TaTi<sub>2</sub>Ni<sub>6</sub>Al<sub>3</sub> (space group Immm) was studied in HSE06, where its density of states within about 0.4 eV of the Fermi level equals 0.528 states/eV per atom and its energy of mixing from TiNi2Al and TaNi2Al in the Fm-3m structure equals 4.258 meV/atom.

Ga<sub>5</sub>BN<sub>6</sub> (space group P3m1) was studied in r2SCAN+SOC, where its volume equals 11 Å³ per atom.

BaIrRhO6 (space group P312) (-0.5% uniaxial strain along [0001]) was studied in r2SCAN, where its volume equals 15 Å³ per atom.

Within HSEsol, Ag<sub>3</sub>In<sub>2</sub>I<sub>5</sub> (space group C2/m) is found to have a calculated smallest direct gap of 2.556 eV.

Cs<sub>4</sub>TeSe (space group P4/mmm) was studied in PBEsol, where its elastic constant C33 equals 21.18 GPa, its elastic constant C44 equals 4.09 GPa, its Poisson's ratio (Hill average) equals 0.329, its longitudinal speed of sound in a polycrystal equals 2.192 km/s, its transverse speed of sound in a polycrystal equals 1.107 km/s and its elastic Debye temperature equals 98.93 K.

Within HSE06, YTiIr<sub>2</sub>Al (space group I-4m2) is found to have a formation energy of -1.0 eV per atom.

Within r2SCAN, PdAuZn (space group I4mm) (+0.75% isotropic strain within the (001) plane) is found to have a strain normal to the (001) plane of -1.533 %.

Within r2SCAN, Hf2ZrTiN4 (space group P3m1) is found to have a formation energy of -1.8 eV per atom.

Nb<sub>2</sub>MoPt (space group Fm-3m) was studied in MS2, where its density of states within about 0.2 eV of the Fermi level equals 1.221 states/eV per atom and its mean Fermi velocity equals 3.383 10⁵ m/s.

IrRh<sub>3</sub> (space group P4/mmm) was studied in r2SCAN, where its resistivity times mean free path, ρλ (in the basal plane) equals 3.834 10⁻¹⁶ Ω m² and its resistivity times mean free path, ρλ (along c) equals 4.075 10⁻¹⁶ Ω m².

Within PBEsol, ScSbFe2O6 (space group R3) (remark: not the ground state) is found to have a lowest optical phonon at the zone centre (negative if imaginary) of 126.2 cm⁻¹.

Nb<sub>4</sub>ZnC<sub>2</sub>S (space group P-6m2) was studied in SevenNet-0 (machine-learned potential), where its shear modulus (Hill average) equals 49.55 GPa, its Young's modulus (Hill average) equals 133.3 GPa, its elastic constant C11 equals 197.5 GPa, its elastic constant C12 equals 86.76 GPa, its elastic constant C13 equals 128.0 GPa and its elastic constant C33 equals 233.1 GPa.

Within PBEsol, CdAuSn (space group F-43m) (using the AgAuSn cell parameters) is found to have a density of states within about 0.2 eV of the Fermi level of 0.293 states/eV per atom, a mean Fermi velocity of 11.46 10⁵ m/s, a Drude plasma energy (mean over directions) of 6.998 eV and a resistivity times mean free path, ρλ (mean over directions) of 12.39 10⁻¹⁶ Ω m².

Within LDA, InAl<sub>3</sub>P<sub>2</sub>As<sub>2</sub> (space group P-4m2) is found to have a calculated smallest direct gap of 1.200 eV.

Within r2SCAN, TiNb2CN2 (space group P3m1) is found to have a lowest optical phonon at the zone centre (negative if imaginary) of 136.9 cm⁻¹.

Within r2SCAN+D4, CdHg<sub>2</sub>Zn<sub>2</sub>Se<sub>5</sub> (space group R3m) (+2.4% isotropic strain within the (0001) plane) is found to have an energy relative to the unstrained cell of 8.335 meV/atom and a mean in-plane stress, positive in tension of 2.081 GPa.